Ag2 Cu3 (P4/nmm, tetragonal), (110)-oriented surface, film thickness 8.1 Å; HSE06 hybrid DFT (remark: doubtful: it includes the strain energy of another functional's geometry); E_surf: 1.05 J m-2
As2 Ba1 Ca1 Cd1 (Cmc2₁, orthorhombic), Ba-site K, sublattice concentration 1/6; HSE06 hybrid DFT; calculated widest band gap in the vicinity of the Fermi level: 1.239 eV; calculated energy of the lowest unoccupied state relative to the highest occupied state: 0.000 eV
Ti7Cu3Al4 (P4mm), Sn substituting for Al (site 2 of 4), 25% Sn; optB88-vdW; DOS within ~0.4 eV of EF: 1.023 states/eV per atom
Ag1 S1 Sc1 Se2 Sr1 (Cmcm, orthorhombic); HLE17; calculated widest band gap in the vicinity of the Fermi level: 1.466 eV; calculated energy of the lowest unoccupied state relative to the highest occupied state: 1.466 eV